Computed values

compound & space group & case & theory & remark & result \\
\hline
amorphous In-Ga-Zn oxide (In:Ga:Zn = 1:4:1) & - & Ga atom (bonded to 4 O; 3.23 Å from the defect) at interstitial H (charge -1; as H on metal; nearest metals In at 1.8 Å, In at 3.0 Å, Ga at 3.1 Å, Ga at 3.2 Å and Ga at 3.2 Å) & LAK on r2SCAN geometries & such values missed their lab check; a learned potential made the glass; usually not the lowest form at this charge; includes a lasting rearrangement of the glass & ⁷¹Ga quadrupole coupling C_Q (eQV_zz/h) 23.4 MHz \\
reaction SiN(C(CH3)(NCH3))(CH3)* → Me-amd* + Si* on Ni/Si-terminated NiSi(010) (axes b < a < c) & - & Me-amd: N,N'-dimethylacetamidinate & harmonic transition-state theory on RPBE//rev-vdW-DF2 & - & log10 of the forward rate constant in s⁻¹ at 200 °C 6.7; log10 of the forward rate constant in s⁻¹ at 300 °C 7.7; log10 of the forward rate constant in s⁻¹ at 400 °C 8.4; lg(k$_{rev}$/s⁻¹) at 300 °C, site-normalised, unit coverages 5.4 \\
reaction HfCp(NH)Cl3* → HfCpCl3* + NH* on Hf/N-terminated HfN(100) & - & - & harmonic transition-state theory on RPBE//rev-vdW-DF2 & - & log10 of the forward rate constant in s⁻¹ at 200 °C -11.6; log10 of the forward rate constant in s⁻¹ at 300 °C -7.4; log10 of the forward rate constant in s⁻¹ at 400 °C -4.5; lg(k$_{rev}$/s⁻¹) at 300 °C, site-normalised, unit coverages 6.8 \\
Cu (copper) & Fm$\bar{3}$m & Zn impurity on the (111) surface, surface: unreconstructed (557), step type: A, terrace width: 12.4 Å, step length per Zn: 7.6 Å, substitution site: mid-terrace Cu (top layer) & DFT-PBEsol & converged only to about 0.04 eV & work function change relative to the clean surface 0.02 eV \\
BN (boron nitride) & F$\bar{4}$3m & nickel at the boron position (NiB), charge +1, spin 1, about Cs symmetry, nucleus: Ni with 4 N at 1.77 Å, part of the defect and with the most spin & PBEsol on HSE06 geometries & transition-metal guests' couplings missed their lab check; much of the isotropic part may be the PAW potential's error; the orbital term is left out, and may be large & A$_{iso}$(⁶¹Ni) 29.3 MHz \\
third transition state of the wet etch of Si by aqueous HF$_{2}$⁻, for cleavage of the Si-Si bond of the cluster SiH(SiH$_{3}$)$_{2}$-SiH$_{3}$ & - & 1 further explicit water, etchant at 1 mol/L, associative path; at this point: H transfer & ωB97M-V/SMD//B3LYP-D4 & - & bond order (Wiberg) of the Si–Si linkage to the departing fragment 0.05; central Si atomic charge (IAO) 0.68 e; IAO-derived partial atomic charge on the Si being displaced 0.07 e \\
wurtzite gallium(III) nitride & - & nitrogen–iron defect pair (N$_{i}$–Fe$_{Ga}$), charge 0, spin 2, about Cs symmetry, nucleus: Ga with 4 N at 1.92 to 1.93 Å, 3.34 Å from the atom with the most spin, mean of 2 alike & DFT-HSE06 & the isotropic part lacks core polarization & Fermi contact term for ⁶⁹Ga 10.0 MHz; axial hyperfine coupling constant b of ⁶⁹Ga (with A∥ = a + 2b) 1.20 MHz \\
Sr- and Ta-codoped o-ZrO$_{2}$ (Pca2₁), Sr at 6.25% and Ta at 12.5% of the cation sublattice & - & zero stress, single Zr$_{26}$Ta$_{4}$Sr$_{2}$O$_{64}$ SQS cell, homogeneous polarization switching with polar and spacer layers interchanged & DFT-r2SCAN & not checked against measurements; another path to the same state is lower & ΔE$_{sw}$ (switching barrier) 36.2 meV per formula unit \\
clean (110)-oriented GaAs surface & - & surface As atom (bonded to Ga, and to F and Cl of the adsorbate; 2.0 Å above the adsorbate-free surface's top heavy atom) beside reacted ClF3 (split into Cl (on As), F (on As) and 2 × F (on Ga)), surface coverage 0.74 nm⁻² & HSE06 ΔSCF on r2SCAN+rVV10 geometries & its lab check passed, but had no case like this; its calibration, in a metal, may not carry over; other products may be lower & As 3d5/2 core-level binding energy (CLBE, from the surface's pre-adsorption vacuum level, aligned to one measured peak) 47.93 eV \\
diffusion of the pair of substitutional Cl and a vacancy on Ni sites along the coincidence interface of NiAl(110) with O-terminated α-quartz SiO2(0001) & - & 15:8 supercell match, relative rotation 30°, with the strain (2.9% and 0.8%) applied to SiO$_{2}$ & RPBE & the same calculation in r2SCAN missed its lab check; an idealized interface; a lower path may exist & migration energy along [001] 2.41 eV; lowest activation energy for migration along the boundary minus that in the bulk -0.17 eV; migration barrier in the easiest direction minus the bulk's, plus the segregation energy -5.47 eV \\
dissociation of Mo(N(CH$_{3}$)$_{2}$)4* into Mo(CH$_{3}$NCH$_{2}$)(N(CH$_{3}$)$_{2}$)3* and H* on Mo(110) with 14.3 preadsorbed Al atoms per nm² & - & A = 1.75 nm² & optB88-vdW//rev-vdW-DF2 & the same calculation in rev-vdW-DF2 missed its lab check on clean surfaces' barriers; the barrier may be too high, as the path starts above the reactants' lowest state & forward barrier E$_{a}$,fwd, referenced to the adsorbed reactant 0.89 eV; saddle-point energy with respect to the gaseous reactant -0.25 eV \\
rupture of the Si–N linkage upon H$_{2}$F$_{3}$⁻ attack on Si(NH$_{2}$)$_{2}$(OH)–N(SiH$_{3}$)$_{2}$ (a molecular model of silicon nitride) in aqueous media & - & 3 extra explicit H2O, [etchant] = 1 M, associative pathway & PBE0-D3(BJ)/SMD//B3LYP-D4 & this method missed its lab check; the vibrations don't confirm a saddle & relative Gibbs energy of the third transition state (Si-F bond formation, 25 °C, separated reactants = 0) -17.2 kJ/mol \\
amorphous In-Ga-Zn oxide (In:Ga:Zn = 1:2:1) & - & O atom (neighbours Ga at 1.89 Å (which has 5 O), Ga at 1.89 Å (5 O), Zn at 1.98 Å (4 O)), defect-free, quenched sample 8, 1 eV broadening, energy scale calibrated to ZnO's measured peak & r2SCAN with half a core hole & not checked against measurements; a learned potential made the glass & peak absorption cross section at the oxygen K edge (1st peak out of 2) 1.29 Mb; σ$_{abs}$ at O K-edge peak 2 of 2 0.88 Mb \\
monoclinic hafnium dioxide & - & sulfur–magnesium defect pair (SO–MgHf), charge +1, spin 1/2, on the O site with 3 Hf at a mean 2.08 Å, about C1 symmetry, nucleus: S with 1 O at 1.61 Å, 1 Mg at 2.43 Å and 2 Hf at 2.70 to 2.95 Å, part of the defect and with the most spin & r2SCAN on HSE06 geometries & this charge is never the stable one; the isotropic part lacks core polarization & A$_{iso}$(³³S) 122 MHz; ³³S axial hyperfine coupling constant b (where A∥ = a + 2b) 63.5 MHz \\
aqueous [AsO(C2H4NO2)2(OH)2]⁻ & - & trigonal bipyramidal, singlet, ligand bound by 2 amine N; ligand, in any protonation state: glycinate & B3LYP-D4/C-PCM with 12 explicit outer waters & - & mean As–N_amine distance 2.050 Å; mean As=O distance 1.679 Å; d$_{avg}$(As–OH) 1.744 Å; number of hydrogen bonds donated to outer-sphere water molecules 2; number of hydrogen bonds donated to the solute by outer-shell water molecules 7 \\
gaseous CoH(CO) & - & name: carbonylhydridocobalt & G0W0@ωB97X-D3(BJ)//ωB97X-D3(BJ) & not checked against measurements & IE of occupied level 1, numbered from the top with degenerate levels merged 8.7 eV; IE of occupied level 2, numbered from the top with degenerate levels merged 8.8 eV; IE of occupied level 3, numbered from the top with degenerate levels merged 9.3 eV; IE of occupied level 4, numbered from the top with degenerate levels merged 9.8 eV; IE of occupied level 5, numbered from the top with degenerate levels merged 10.3 eV; IE of occupied level 6, numbered from the top with degenerate levels merged 10.8 eV \\